First-principles data

Calculations on the (010) surface of orthorhombic Hf2TiN (space group #71) (6.1 Å film) with r²SCAN yield a surface energy of 2.01 J/m2.